Calculated properties

## InAl3As4 [P-43m], K on Al's site, an ordered alloy
r²SCAN with HSE06 band edges + a polaron self-interaction correction results
remark: such peaks were too low in GaN
photoluminescence peak energy for radiative recombination of a conduction-band electron with the defect in charge state -1: 0.72 eV

## HfZrO4 [P2_1, No. 4], Er_Hf, ordered phase of the alloy
r²SCAN with HSE06 band edges + a polaron self-interaction correction results
remark: a charge may not be stable; such peaks were too low in GaN; this method missed its lab check on levels
photoluminescence peak energy for radiative recombination of a conduction-band electron with the defect in charge state 0: 3.77 eV

## MgZnSe2 [P-4m2], Hf on Zn's site, an ordered alloy
r²SCAN+rVV10 with HSE06 band edges results
remark: such peaks were too low in GaN
PL band maximum ħω_max for radiative capture of a VBM hole in charge state +1: 1.68 eV